Simulation summary

CoMnSc (Imma), +1.12% shear strain between [010] and [001]
functional: GGA-PBEsol
remark: not the ground state
mean distance to the nearest neighbour: 2.476 Å
shortest distance from Mn to its first shell of neighbours: 2.276 Å
longest distance from Mn to its first shell of neighbours: 2.436 Å

TiTa₃Si₈ (C222), +2.4% uniaxial strain along [010], other dimensions held
functional: r²SCAN
mean distance to the nearest neighbour: 2.570 Å
shortest distance from Si to its first shell of neighbours: 2.498 Å
longest distance from Si to its first shell of neighbours: 3.266 Å

Al₃P₂As (P3m1), +1.5% uniaxial strain along [1-100], other dimensions held
functional: GGA-PBE
mean distance to the nearest neighbour: 2.414 Å
shortest distance from As to its first shell of neighbours: 2.449 Å
longest distance from As to its first shell of neighbours: 2.491 Å

cubic perovskite lead titanate, started as Pm-3m
functional: r²SCAN
mean distance to the nearest neighbour: 2.133 Å
lattice constant a: 3.940 Å
shortest distance from Pb to another atom: 2.786 Å
experiment: a = 3.961 Å (cubic perovskite)